Calculated properties

We ran rev-vdW-DF2 on the band of the bend of OH bonded to Si (mixed with the motion of the slab's own bonds; Si-O stretch of OH bonded to Si; the lower in wavenumber of 2 such; 2 modes per cell) at the reacting site before the step O-HfCl3* + N2H4 → O-HfCl2(NHNH2)* + HCl (earlier: HfCl4 binds at O-H and loses Cl as HCl) on α-cristobalite SiO2(101) with 4.9 single silanols per nm² (1.6 nm² cell) (remark: such values missed their lab check in r2SCAN+rVV10; less sure, as it couples to atoms that were held) and found that its intensity-weighted centroid of the harmonic frequencies is 847 cm-1.